Calculated properties

compound & symmetry & system & theory & remark & result & experiment \\
\hline
HfZr3Si2Ge2 & Pm & - & r2SCAN & - & average nearest-neighbor distance at the 7-coordinate Zr site 2.802 Å & - \\
Y3NiZn2Al3 & P-62m & +2% strain applied along the [0001] axis & LDA & - & electronic density of states near the Fermi level (within about 0.2 eV) 0.740 states/eV per atom & - \\
zinc tin arsenide & Cm & - & MS-B86bl & doubtful: it includes the strain energy of another functional's geometry & enthalpy of formation -0.13 eV atom⁻¹ & ZnSnAs2 (I-42d): formation enthalpy -58.6 kJ/mol \\
Hf8NiAg3 & P4/mmm & - & PET-OMat-S (machine-learned potential) & - & Hill shear modulus 50.06 GPa; VRH Young's modulus 131.0 GPa; elastic stiffness constant C11 186.6 GPa; elastic stiffness constant C12 59.42 GPa; elastic stiffness constant C13 92.09 GPa; elastic stiffness constant C33 164.0 GPa & - \\